Calculated properties

| Formula | Symmetry | Case | Functional | Electron work function [eV] |
|---|---|---|---|---|
| orthorhombic Zn2Au2Ti(1 1 0) surface | #63 | film 8.2 angstroms in thickness | hybrid DFT (HSE06) | 4.16 |
| cubic Sn2Cu(1 1 0) surface | #225 | film 11.3 angstroms in thickness | DFT (PBEsol) | 4.35 |